DFT results

According to r²SCAN+rVV10, Sr2CaSnTe4 (P2/m) has an energy separation between the two highest valence bands of 0.57 eV. According to r2SCAN meta-GGA, As1 Cu1 Pd3 (No. 11) has a L* (CIELAB colour) of 80, an a* value of 0.00, a b* of 3 and a CIELAB chroma of 3.